formula & space group & functional & average volume per atom [Å³ per atom] \\
\hline
Li4Mg4As3P & P-43m & rev-vdW-DF2 & 19 \\
PdWGe & P6̄2m & GGA-PBEsol & 15 \\
Cr₂CaS₄ & Fd3̄m & PET-OMat-S (machine-learned potential) & 21 \\
AlScIn₂O₆ & R3 & GGA-PBEsol & 11 \\
GaCs₂BSe₆ & P2₁ & GGA-PBE & 33 \\
MgZn2-type Re₂Zr & - & r²SCAN & 17 \\
Ni₂IrCoSi₈ & C2/m & DFT-LDA & 13 \\
Ta₂Si & I4/mcm & SevenNet-0 (machine-learned potential) & 16 \\
ThCr2Si2-type Ni₂CeAs₂ & - & GGA-PBEsol & 16 \\
SiC₃ & P4̄m2 & r²SCAN & 8 \\
Hg₄SeS₃ & P4̄3m & PET-MAD-S 1.6 (machine-learned potential) & 27 \\
Ga₆NbTa & C2/m & PET-OMAD-S (machine-learned potential) & 15 \\